Simulation summary

As2GeZn in #160 by r²SCAN -> mean atoms-in-molecules (AIM) charge on Zn 0.55 e, mean atoms-in-molecules (AIM) charge on Ge 0.48 e, mean atoms-in-molecules (AIM) charge on As -0.51 e
AgAtCl5 in #2 by r2SCAN+rVV10 -> mean atoms-in-molecules (AIM) charge on Ag 0.84 e, mean atoms-in-molecules (AIM) charge on At 1.36 e, mean atoms-in-molecules (AIM) charge on Cl -0.44 e
Zr7Bi in Fm-3m by r²SCAN -> mean atoms-in-molecules (AIM) charge on Zr 0.21 e, mean atoms-in-molecules (AIM) charge on Bi -1.46 e
zirconium titanium telluride ZrTiTe3 in #36 by r2SCAN+rVV10 -> mean atoms-in-molecules (AIM) charge on Zr 1.64 e, mean atoms-in-molecules (AIM) charge on Ti 1.32 e, mean atoms-in-molecules (AIM) charge on Te -0.99 e